[r²SCAN+U] Cu3RuO6 (space group R-3): net magnetization = 0.10 Bohr magnetons per atom
[r2SCAN] Ba4Ru3PoO12 (space group C2/m): net magnetization = 0.00 Bohr magnetons per atom
[r²SCAN+U+rVV10] Cu2FeI4 (space group I-42m): net magnetization = 0.00 Bohr magnetons per atom
[r2SCAN] La4GaSn3 (space group Pmm2): net magnetization = 0.00 Bohr magnetons per atom
[r2SCAN] Cu3MgCr8Se16 (space group R3m): net magnetization = 0.77 Bohr magnetons per atom
[r2SCAN] LaAl4Am3O12 (space group C2): net magnetization = 0.30 Bohr magnetons per atom
[r2SCAN] Sc2CrRh9 (space group P4/mmm): net magnetization = 0.00 Bohr magnetons per atom
[r2SCAN] Ca2CoSn8 (space group P4/mmm): net magnetization = 0.00 Bohr magnetons per atom
[r2SCAN] K2BP2O8 (space group I-42d): net magnetization = 0.08 Bohr magnetons per atom
[r2SCAN] TiMn3P2 (space group C2/m): net magnetization = 0.50 Bohr magnetons per atom
[r²SCAN+U] Li4Fe3Cr3Nb2O16 (space group Cm): net magnetization = 0.29 Bohr magnetons per atom
[r²SCAN+U] BaLaFeTiO6 (space group F-43m): net magnetization = 0.00 Bohr magnetons per atom
[r2SCAN] Ba4Sr (space group R-3m): net magnetization = 0.05 Bohr magnetons per atom
[r²SCAN+U] CoPdO4 (space group Imm2): net magnetization = 0.50 Bohr magnetons per atom
[r2SCAN] HfZrFe4 (space group F-43m): net magnetization = 1.21 Bohr magnetons per atom
[r²SCAN+U] Li4Co3OF11 (space group P1): net magnetization = 0.21 Bohr magnetons per atom
[r²SCAN+rVV10] EuBr3·6H2O (space group P2/c): net magnetization = 0.27 Bohr magnetons per atom
[r2SCAN] Y4ZrCu5 (space group P4/mmm): net magnetization = 0.07 Bohr magnetons per atom
[r2SCAN] Ta3WMn8 (space group P1): net magnetization = 0.13 Bohr magnetons per atom
[r2SCAN] KLi3Pa2S6 (space group C2/m): net magnetization = 0.17 Bohr magnetons per atom
[r²SCAN+U] MnFe3O5 (space group Cmcm): net magnetization = 0.00 Bohr magnetons per atom
[r2SCAN] Mn4FeGa (space group C2/m): net magnetization = 0.00 Bohr magnetons per atom
[r²SCAN+U+rVV10] CsMnSeBr6 (space group P1): net magnetization = 0.00 Bohr magnetons per atom
[r2SCAN] TaCo4Cu (space group F-43m): net magnetization = 0.94 Bohr magnetons per atom
[r2SCAN] Hf4V2Al3C3 (space group C2/c): net magnetization = 0.00 Bohr magnetons per atom
[r2SCAN] CrNi5Pt6 (space group Immm): net magnetization = 0.24 Bohr magnetons per atom
[r2SCAN] NbCo3Al2 (space group P4/mmm): net magnetization = 0.00 Bohr magnetons per atom
[r2SCAN] MnNi6Ir (space group P4/mmm): net magnetization = 1.23 Bohr magnetons per atom
[r²SCAN+U+rVV10] RbCaMn2Cl8 (space group P-3): net magnetization = 0.75 Bohr magnetons per atom
[r²SCAN+rVV10] Pb2NpCl8 (space group C2/m): net magnetization = 0.27 Bohr magnetons per atom
[r2SCAN] TiSb (space group Cmcm): net magnetization = 0.00 Bohr magnetons per atom
[r²SCAN+U] Li2NiGaO4 (space group P2/m): net magnetization = 0.12 Bohr magnetons per atom